Computed values

According to r²SCAN, TiFe2Si3 (space group Cmmm, No. 65) has a θ_D^el of 589.7 K.
According to GGA-PBEsol, ZrSi5N8 (space group F-43m) (on the lattice of GeSi5N8) has an average distance from each atom to its closest neighbor of 1.816 angstrom and an average Zr-site bond length (4 nearest neighbors) of 1.928 angstrom.
According to GGA-PBEsol, ordered Ge3Sn0.5Si1.5C3 (space group Pm, No. 6) ((001) plane strained biaxially by +2%, remaining dimensions unchanged) has an average in-plane stress (σ_xx + σ_yy)/2 (tensile > 0) of 6.807 GPa.
According to HSE06+D3(BJ), C3H5F5NNb (space group Pna2_1, No. 33) has a theoretical E_gap of 6.36 eV.